Calculations on the band of the Si-O stretch of O bonded to Ru and Si (one mode per cell) at the reacting site after the step O-Ru(C5H5)* + H2O + H2O → O-Ru(OH)* + CpH + H2O (earlier: RuCp2 binds at O-H and loses Cp as CpH) on α-cristobalite SiO2(101) with 4.9 single silanols per nm² (1.6 nm² cell) with PBEsol (remark: not checked against measurements; the product may have lower forms) yield an infrared intensity (per cell, field normal to the surface) of 210 km/mol.

With PBEsol, we obtain for the band of the rock of NH2 bonded to Si (4 modes per cell) at the reacting site after the step N-H* + SiMe3(NMe2) → N-SiMe3* + HNMe2 on a-Si3N4 surface (4.3 NH2 nm⁻², 4.3 NH nm⁻²) (cell area 1.2 nm²) (remark: not checked against measurements; one small patch, and a learned potential made the glass; the product may have lower forms; rough, from few k-points) an infrared intensity (per cell, summed over both in-plane directions) of 500 km/mol.

With rev-vdW-DF2, we obtain for the band of the O-C stretch of CH2 bonded to C and O (mixed with the C-C stretch of CH3 bonded to C; 2 modes per cell) at the reacting site after the step O-H* + Si(OEt)4 → O-Si(OEt)3* + EtOH on amorphous InGaZnO4 with 6.9 OH per nm² (1.2 nm² cell) (remark: not checked against measurements; one small patch, and a learned potential made the glass; the product may have lower forms) an infrared intensity (per cell, field normal to the surface) of 71 km/mol.

Calculations on the band of the wag of SiH2 bonded to Cl and Si (one mode per cell) at the reacting site after the step SiH2Cl2(g) → SiH2Cl* + Cl* (at two neighbouring top atoms (bare Si and bare Si)) on otherwise H-terminated Si(111) (cell area 1.2 nm²) with rev-vdW-DF2 (remark: not checked against measurements; the product may have lower forms) yield an infrared intensity (per cell, field normal to the surface) of 73 km/mol.